Simulation summary

* aqueous-phase deprotonation step [Si(C3H3O4)(OH)3] → [Si(C3H2O4)(OH)3]⁻ + H⁺, ligand, in any protonation state: malonate: DLPNO-CCSD(T)/CBS//B3LYP-D4 plus ωB97M-V/SMD solvation with no outer waters and a literature proton hydration energy (remark: the same calculation in ωB97M-V/SMD missed its lab check; the method's mean absolute error on like measurements is 4.4 log units) acidity constant pK_a at 25 °C 4.3
* protolytic equilibrium [TiF3(OH)(H2O)2] ⇌ H⁺ + [TiF3(OH)2]⁻ + H2O in aqueous medium: LC-ωPBE-D3(BJ)/SMD//B3LYP-D4 with no outer waters and a literature proton hydration energy (remark: the same calculation in ωB97M-V/SMD missed its lab check; the method's mean absolute error on like measurements is 4.1 log units) acidity constant pK_a at 25 °C 4.9